Calculated properties

| compound | symmetry | functional | remark | highest phonon wavenumber at q = 0 (without LO–TO splitting) [1/cm] |
|---|---|---|---|---|
| Ti4NbN5 | R-3m | PET-OMAD-S (machine-learned potential) | without LO-TO splitting | 616 |